crystal  symmetry  experiment  method  r2SCAN-calculated ε_inf
monoclinic Na₂GeS₃  #14  -  DFT (r2SCAN)  3.94
rhombohedral BiAlO3  R3c  -  DFT (r2SCAN)  5.51
monoclinic InF₃  #12  -  DFT (r2SCAN)  2.16
monoclinic Bi₂Sr₂O₂S₃  #12  -  DFT (r2SCAN)  7.03
cubic TaAg₃S₄  #215  -  DFT (r2SCAN)  4.41
orthorhombic MgB₇  #74  -  DFT (r2SCAN)  8.61
triclinic Al₈In₃BP₁₂  #1  -  DFT (r2SCAN)  8.22
tetragonal ZnYAsO  #129  -  DFT (r2SCAN)  8.85
tetragonal Li₂KAsSe₄  #121  -  DFT (r2SCAN)  4.99
orthorhombic LiAsN₂  #33  -  DFT (r2SCAN)  4.61
rhombohedral IrAgS₂  #166  -  DFT (r2SCAN)  10.75
orthorhombic CuNdSrS₃  #62  -  DFT (r2SCAN)  6.12
monoclinic PbCaK₂O₄  #10  -  DFT (r2SCAN)  3.80
calcite CaCO3  R-3c  electronic permittivity = 2.182 (calcite, along c, extrapolated from visible refractive index, refractive index dispersion)  DFT (r2SCAN)  2.63
rhombohedral RbHf₂As₃O₁₂  #167  -  DFT (r2SCAN)  2.96
orthorhombic Zn₂BaO₃  #36  -  DFT (r2SCAN)  3.98